Calculated properties

* hydroxylated m-HfO<sub>2</sub>(001) at a bridging OH coverage of 7.6 nm⁻², surface Hf atom (bonded to 6 O, and to N of the adsorbate; 0.9 Å below the adsorbate-free surface's top heavy atom) beside the adsorbed product of the step O-H* + Hf(NMe2)4 → O-Hf(NMe2)3* + HNMe2, 0.95 nm⁻² coverage: PBEsol ΔSCF on r²SCAN+rVV10 geometries (remark: its lab check passed, but had no case like this; the product may have lower forms; less sure for a transition metal in a compound) Hf 4f7/2 BE shift from the substrate signal -0.05 eV
* a-SiO<sub>2</sub> with CH<sub>3</sub> bonded to surface Si at 4.1 groups/nm², Hf atom (in a molecule with no bond to the surface; bonded to 3 N and 5 C) of intact adsorbed HfCp(NMe2)3, 0.69 nm⁻² coverage: HSE06 ΔSCF on r²SCAN+rVV10 geometries (remark: not checked against measurements; one small patch, and a learned potential made the glass; less sure for a transition metal in a compound) ΔBE(Hf 4f7/2) relative to Hf bonded to 3 N and 5 C in HfCp(NMe2)3(g) -0.62 eV